First-principles data

rhombohedral GaGeSb (space group R3̄m, #166)
functional: DFT (r2SCAN)
electronic density of states near the Fermi level (within about 0.2 eV): 0.061 states/eV per atom

cubic NbPt₃ (space group Pm3̄m, #221)
functional: hybrid DFT (HSE06)
electronic density of states near the Fermi level (within about 0.2 eV): 1.078 states/eV per atom
avg. Fermi velocity vF: 3.127 10⁵ m/s
isotropic shear modulus μ (Hill approximation): 65.51 GPa
Young's modulus (Voigt–Reuss–Hill average): 182.1 GPa
c11: 368.8 GPa
c12: 230.2 GPa

tetragonal Nb₂VMn₃ (space group P4/mmm, #123), under biaxial strain of +3% in the (110) plane
functional: r2SCAN+rVV10
electronic density of states near the Fermi level (within about 0.2 eV): 0.302 states/eV per atom
E(ε) − E(0): 27.03 meV/atom
half-trace of the in-plane stress tensor (compression negative): 10.14 GPa

orthorhombic TiNb (space group Imma, #74)
functional: DFT (r2SCAN)
electronic density of states near the Fermi level (within about 0.2 eV): 1.508 states/eV per atom
avg. Fermi velocity vF: 3.074 10⁵ m/s
direction-averaged Drude plasma frequency: 5.160 eV
direction-averaged ρλ: 6.697 10⁻¹⁶ Ω m²

orthorhombic HfZr₄ (space group Immm, #71)
functional: rev-vdW-DF2
remark: doubtful: the cells may differ in a second way, such as a distortion that only some of them made, so their differences needn't come from the stated change
electronic density of states near the Fermi level (within about 0.2 eV): 0.929 states/eV per atom

trigonal TiW₂CN₂ (space group P3m1, #156)
functional: hybrid DFT (HSE06)
remark: doubtful: the cells may be in different spin or electronic states, so their differences needn't come from the stated change
electronic density of states near the Fermi level (within about 0.2 eV): 0.255 states/eV per atom

hexagonal Ti₆Zn₂As (space group P6̄2m, #189)
functional: DFT (LDA)
electronic density of states near the Fermi level (within about 0.2 eV): 1.105 states/eV per atom

orthorhombic TaVPt₆ (space group Cmmm, #65), (001)-plane biaxial strain: +2.4%, cell clamped out of plane
functional: DFT-PBEsol
electronic density of states near the Fermi level (within about 0.2 eV): 0.637 states/eV per atom
spin polarization P close to the Fermi level: 21.90 %
maximum atom-resolved spin moment: 0.853 μB
E(ε) − E(0): 33.36 meV/atom
half-trace of the in-plane stress tensor (compression negative): 13.91 GPa

trigonal Ti₃STe₅ (space group P3m1, #156)
functional: BEEF-vdW
electronic density of states near the Fermi level (within about 0.2 eV): 0.513 states/eV per atom

hexagonal CaAu₃SnGe (space group P6̄m2, #187)
functional: mBEEF
electronic density of states near the Fermi level (within about 0.2 eV): 0.422 states/eV per atom

monoclinic Ti₂S₃ (space group C2/m, #12)
functional: DFT (LDA)
electronic density of states near the Fermi level (within about 0.2 eV): 0.621 states/eV per atom

orthorhombic NbInSn (space group Cmcm, #63)
functional: r2SCAN+SOC
electronic density of states near the Fermi level (within about 0.2 eV): 0.332 states/eV per atom

D022 VAl3 (space group I4/mmm), -0.5% biaxial strain in the (110) plane
functional: AM05
electronic density of states near the Fermi level (within about 0.2 eV): 0.251 states/eV per atom
avg. Fermi velocity vF: 2.005 10⁵ m/s
E(ε) − E(0): 0.806 meV/atom
half-trace of the in-plane stress tensor (compression negative): -1.739 GPa

orthorhombic TiNbNi (space group Fmmm, #69)
functional: optPBE-vdW
electronic density of states near the Fermi level (within about 0.2 eV): 1.045 states/eV per atom

tetragonal VRh₄ (space group I4/m, #87)
functional: DFT (LDA)
electronic density of states near the Fermi level (within about 0.2 eV): 1.130 states/eV per atom

cubic MgSn (space group Pm3̄m, #221)
functional: LDA+SOC
electronic density of states near the Fermi level (within about 0.2 eV): 0.485 states/eV per atom